Computed values

compound  case  theory  remark  binding energy (positive if bound) relative to a free Se atom (Fermi level at mid-gap of amorphous InGaZnO4) [eV]
oxygen vacancy with incorporated selenium near the interface between amorphous Al2O3 and the amorphous InGaZnO4 beneath it  z = 0.2 Å into amorphous InGaZnO4, with z = 0 at interface 1  r2SCAN meta-GGA  one site in one model; a lower structure may be missing; the passivant doesn't stay bonded at the defect; includes a wider rearrangement of the stack; its depth differs with its charge; not checked against measurements  2.88